DFT (PBEsol) run on CsLiAu2Cl6 in I-4m2, at 1.5 GPa finished: length of lattice vector a = 7.076 Å, c-axis lattice parameter = 10.35 Å, volumetric mass density = 4.783 g/cm³, mean nearest-neighbour (NN) spacing = 2.577 Å
DFT (PBE) run on Ge1 Si2 in Imm2 finished: calculated minimum vertical band gap = 1.076 eV
DFT (PBEsol) run on FeNiB2 in Amm2, +0.75% shear strain between [001] and [010] finished: magnetization M = 0.23 μB/atom
r2SCAN meta-GGA run on Al3 As4 Ga1 in Cm, [001], [010] shear strain component = +4.5% finished: mean nearest-neighbour (NN) spacing = 2.442 Å, minimum distance from As to its nearest neighbors = 2.440 Å, maximum first-shell As–neighbour separation r_max = 2.476 Å
HSE06@PBE run on Mo2 S3 Se1, 2D slab, under an in-plane biaxial strain of +2.4% finished: calculated minimum vertical band gap = 1.780 eV
DFT (PBE) run on V9Ga2Sn in Pmmm finished: length of lattice vector a = 4.840 Å, b lattice parameter = 4.869 Å, c-axis lattice parameter = 14.53 Å
GW (G0W0 from PBE) run on zinc blende SiGe, [110], [001] shear strain component = +2.25% finished: calculated energy gap = 0.88 eV [measured: Si0.5Ge0.5 (alloy, amorphous): optical gap = 1.45 eV (film, hydrogenated a-Si,Ge:H, about 50 at.% Ge, glow discharge, Tauc plot)]
DFT (PBE) run on Al2 Bi1 La1 O6 in P4_2/mcm finished: electron effective mass = 0.47 m₀
DFT (PBEsol) run on CuSnO2, sheet, +1.6% biaxial strain in its plane finished: density of electronic states g(E) within roughly 0.2 eV on either side of the Fermi level = 0.337 states/eV per atom, total energy per atom referenced to zero strain = 5.926 meV atom⁻¹, mean normal membrane stress (tension positive) = 1.756 N/m
WC run on CuBiNH in R3m (remark: doubtful: the gap is so narrow that the bands may be crossed or inverted) finished: calculated minimum vertical band gap = 0.401 eV
PBE0@PBE run on Ba1 Mg2 Sb2 in P-3m1 finished: calculated energy gap = 2.00 eV
PBE+D3(BJ) run on Ga2 Se1 Te1 in R3m, (0001) plane strained biaxially by +2% finished: volume = 27.8 Å3/atom
DFT (PBE) run on Sn2SeTe, sheet, +2% biaxial strain in its plane (remark: doubtful) finished: electron effective mass = 0.10 m₀
PBE+D3(BJ) run on Sn2SSe3 in C2/m, +1% biaxial strain in the (100) plane finished: length of lattice vector a = 24.50 Å, b lattice parameter = 3.839 Å, c-axis lattice parameter = 6.640 Å, volumetric mass density = 5.593 g/cm³, mean nearest-neighbour (NN) spacing = 2.689 Å, minimum distance from Se to its nearest neighbors = 2.724 Å
MACE-MPA-0 (machine-learned potential) run on Fe2 S1 Se1 in Pmc2_1 finished: K0 = 56 GPa
DFT (PBE) run on La1 Pb2 Ru3 in P6/mmm, pressurized to 6 GPa finished: density of electronic states g(E) within roughly 0.2 eV on either side of the Fermi level = 1.055 states/eV per atom, spin polarization near the Fermi level = -13.39 %, highest spin moment of any atom = 0.231 μ_B